{"compound": "Rh Σ13(134) GB + Si_i (site 1)", "method": "r2SCAN meta-GGA", "ΔE_seg per defect [eV]": -1.50, "grain-boundary energy γ_GB [J/m²]": 0.96, "excess volume ΔV/A [Å]": 0.555, "specific resistance [fΩ m²]": 0.494}
{"compound": "Ru (112̄2) grain boundary with C at interstitial site 3", "method": "r2SCAN meta-GGA", "ΔE_seg per defect [eV]": 0.0800, "excess volume ΔV/A [Å]": 0.416}
{"compound": "Σ19(331) boundary in rhodium with sulfur occupying interstitial position 1", "method": "r²SCAN (on a learned potential's structure, grain ang: 18, mesh ang: 32, relaxed ang: 12)", "ΔE_seg per defect [eV]": -1.46, "grain-boundary energy γ_GB [J/m²]": -0.16}
{"compound": "a Σ9(221) grain boundary in Mo with C in hole 1", "method": "r2SCAN meta-GGA", "ΔE_seg per defect [eV]": -1.98, "grain-boundary energy γ_GB [J/m²]": 1.21, "excess volume ΔV/A [Å]": 0.343, "specific resistance [fΩ m²]": 1.011}